We ran PET-MAD-S 1.6 (machine-learned potential) on a neutral H interstitial in Pt4S4Se3Te (space group P3m1) (36-atom cell, from the pure elements) (remark: doubtful: it includes the strain energy of another functional's geometry) and found that its formation energy is 0.38 eV.
When a 2D sheet of RhTeBr (space group C2/m) (2 layers) is calculated with TASK, the mean electron effective mass is 0.38 electron masses.
We ran DFT-PBEsol on the (11-20) surface of Hf2S (space group P63/mmc) (8.4 Å film) and found that its surface energy is 2.01 J/m².
When Lu4B3C4 (space group P2/m) is calculated with DFT-r2SCAN, the density of states within about 0.4 eV of the Fermi level is 0.188 states/eV per atom.
When the (10-10) WNi2 surface (space group P6/mmm) (10.5 Å film) is calculated with DFT-r2SCAN, the surface energy is 2.94 J/m².
When a neutral Zr vacancy (site 2 of 2) in Zr3Ta5C8 (space group C2/m) (48-atom cell, from the pure elements) is calculated with DFT-r2SCAN, the formation energy is 6.21 eV.
When a neutral C interstitial in BaZnBiSb (space group C2/m) (32-atom cell) is calculated with r2SCAN+D3(BJ), the density of states within about 0.4 eV of the Fermi level is 0.209 states/eV per atom.
When a neutral La interstitial in SrLa3Al8 (space group Cm) (36-atom cell, from the pure elements) is calculated with MS0 (remark: doubtful: it includes the strain energy of another functional's geometry), the formation energy is 4.88 eV.
We ran DFT-r2SCAN on a neutral Cu vacancy (site 1 of 3) in AuCu5 (space group Cmmm) (36-atom cell) and found that its density of states within about 0.4 eV of the Fermi level is 0.288 states/eV per atom.
We ran MACE-MPA-0 (machine-learned potential) on MnPd4Ni4 (space group I4/mmm) and found that its elastic constant C44 is 101.5 GPa, its highest zone-centre vibration of the computed cell is 234.4 cm⁻¹, its Poisson's ratio (Hill average) is 0.319, its longitudinal speed of sound in a polycrystal is 5.086 km/s, its transverse speed of sound in a polycrystal is 2.624 km/s and its elastic Debye temperature is 369.1 K.
When the (010) ordered Ga0.5Al0.5As0.5Sb0.5 surface (space group Cm) (8.0 Å film) is calculated with DFT-PBEsol, the work function is 4.63 eV.
When Sc3Pd2 (space group P4/mbm) is calculated with MS1, the density of states within about 0.2 eV of the Fermi level is 0.859 states/eV per atom.
When the (100) Sr2SnS3 surface (space group C2/c) (12.6 Å film) is calculated with HISS, the theoretical smallest direct gap is 2.106 eV.
We ran DFT-r2SCAN on RhCo2Ni (space group P4mm) and found that its lattice constant a is 2.574 Å and its lattice constant c is 7.029 Å.
We ran DFT-HSE06 on the (110) surface of Ta4MoCr (space group P4/mmm) (6.7 Å film) and found that its work function is 4.80 eV.
When MgRu2Sn2 (space group P4/mbm) is calculated with TM, the density of states within about 0.2 eV of the Fermi level is 0.405 states/eV per atom.
When substitutional Al on the Ni site in barium nickelate (space group P63mc) (1 in 6) is calculated with HISS, the theoretical widest gap near the Fermi level is 2.549 eV, the theoretical gap between filled and empty levels is 1.166 eV, the net spin moment of the cell is 1 μB and the largest spin moment on one atom is 0.324 μB.
We ran EAM (force field) on the (110) Ti2WAl surface (space group Fm-3m) (6.7 Å film) and found that its surface energy is 1.44 J/m².
We ran r2SCAN+SOC on the (100) Cd3Zn3S4Se2 surface (space group C2) (12.1 Å film) and found that its ionization potential is 6.13 eV.
We ran r2SCAN+D3(BJ) on Te substituting for Se (site 3 of 4) in NbSn4S6Se4 (space group P3m1) (1 in 12) and found that its lattice constant a is 3.682 Å, its lattice constant c is 30.34 Å, its mean distance from the doped site to its 3 nearest neighbours is 2.846 Å and its change in volume per atom is 1.140 %.
We ran MACE-MPA-0 (machine-learned potential) on substitutional Ga on the Ge site (6-fold site) in Al6Ge5 (space group R-3c) (1 in 30) and found that its substitution energy is 0.25 eV.
We ran r2SCAN+SOC on Pb substituting for In in Cu5In (space group P-62m) (1 in 6) and found that its density of states within about 0.4 eV of the Fermi level is 0.291 states/eV per atom.
When Pd3Pb (space group R-3m) is calculated with SCAN, the density of states within about 0.4 eV of the Fermi level is 0.443 states/eV per atom.
We ran DFT-HSE06 on substitutional Ba on the K site (site 2 of 3) in K3WO3F3 (space group R3) (1 in 12) (remark: doubtful: it includes the strain energy of another functional's geometry) and found that its substitution energy is -0.03 eV.